Calculated properties

Formula  Case  Method  Narrowest O–Ti–O angle [degrees]  Widest O–Ti–O angle [degrees]
gaseous TiCp(OH)3⁺  doublet, cation of: (cyclopentadienyl)trihydroxotitanium  ωB97X-D3(BJ)  107  113
gaseous TiCp(OH)3⁻  doublet, anion of: (cyclopentadienyl)trihydroxotitanium  ωB97X-D3(BJ)  87  109